DFT results

crystal	symmetry	system	theory	cell volume per atom [Å³/atom]
titanium tantalum nitride (TiTaN₂)	P6̄m2, no. 187	at 4 gigapascals	DFT-LDA	10